HSE06-D3(BJ)//r2SCAN+rVV10 run on hydroxylated anatase TiO2(001) with 4.7 terminal OH/nm², etch step *Ti + *OH + HF(g) + HF(g) → *Ti-F + HF(g) + H2O(g) (HF turning OH into H2O, with a second HF as the proton's relay), surface area of 1.28 nm² per cell (remark: not checked against measurements) finished: Ea from the adsorbed state = 0.50 eV, energy of the transition state relative to the isolated reactants = -0.70 eV
ωB97M-V//r2SCAN+rVV10 run on clean AlN(10-10), reaction AlCl3(g) → AlCl2* + Cl* (dissociative adsorption; AlCl2 goes to the N atom and Cl to the Al atom) at two bonded surface atoms (bare Al and bare N), 1.23 nm² cell (remark: r2SCAN+rVV10 missed its lab check on barriers) finished: Ea from the adsorbed state = 0.27 eV, apparent activation energy (TS relative to the separated reactants) = -4.13 eV, Ea,rev = 0.38 eV
optB88-vdW//r2SCAN+rVV10 run on clean W(110) surface, reaction CHO2* → CHO* + O* at a full inhibitor layer of HCOOH (bound by HCOOH → CHO2* + ½ H2; 7.4 per nm²), A = 1.48 nm² per cell (remark: r2SCAN+rVV10 missed its lab check on layers' densities and losses; a higher saddle may lie on the way) finished: activation energy (E_act) = 1.67 eV
HSE06-D3(BJ)//r2SCAN+rVV10 run on Ge(110) surface with each topmost Ge atom bonded to one H atom, etch step (*Ge)(*GeH)2GeH + H2O(g) + H2O(g) → (*Ge)(*GeH)GeH(OH) + *GeH2 + H2O(g) (H2O breaking the Ge-Ge chain bond, with a second H2O as the proton's relay), simulation cell of 1.36 nm² (remark: r2SCAN+rVV10 missed its lab check on barriers) finished: Ea (from the adsorbed state) = 2.11 eV, E(TS) − E(separated reactants) = 1.62 eV, reverse barrier from the adsorbed products = 0.87 eV